First-principles data

[DFT-PBEsol] AlGaPSb (space group Cc): average volume per atom = 24.1 Å^3/atom
[AM05] tetragonal Ti₅Mo (space group P4/mmm, No. 123): average volume per atom = 16.2 Å^3/atom
[DFT-r2SCAN] tetragonal Pb₄SnS₅ (space group I4/mmm, No. 139): average volume per atom = 26.3 Å^3/atom
[SevenNet-0+D3(BJ) (machine-learned potential)] rhombohedral CsLuS₂ (space group R3̄m, No. 166): average volume per atom = 27.2 Å^3/atom